Calculated properties

When Li<sub>2</sub>BiSbO<sub>6</sub> [R3, rhombohedral] is calculated with PBE, the electron band mass is 0.47 m0.